* Co3Fe (space group Pm-3m): optB88-vdW compression modulus 207 GPa
* Ta2O5 (space group Cmmm), ε_biax = +1.6% in the (001) plane, all other strains zero: DFT (PBEsol) lowest optical phonon frequency at Γ (imaginary shown as negative) -55.14 cm-1
* Pb2SbVO6 (space group Amm2), (100) biaxial strain, ε = +1.5%: DFT (PBE) V/N 20 Å3/atom
* MnTiCa2O6 (space group Fm-3m): SevenNet-l3i5 (machine-learned potential) (remark: not the ground state) lowest optical phonon frequency at Γ (imaginary shown as negative) -201.9 cm-1